Computed values

r2SCAN with half a core hole run on amorphous InGaZnO4 of low density (4.75 g/cm³), O atom (of a hydroxyl; neighbours In at 2.23 Å (which has 5 O), In at 2.26 Å (5 O), Zn at 2.37 Å (4 O); H at 0.966 Å; 0.97 Å from the defect) at interstitial H (charge +1; as a hydroxyl; nearest metals In at 2.7 Å, In at 2.8 Å, Zn at 2.9 Å, In at 3.2 Å and In at 3.6 Å), 1 eV broadening, energy scale calibrated to ZnO's measured peak (remark: not checked against measurements; a learned potential made the glass; includes a lasting rearrangement of the glass) finished: O K-edge absorption cross section at the 1st of 2 peaks = 1.27 Mb, oxygen K-edge photoabsorption cross section at peak 2 of 2 = 0.82 Mb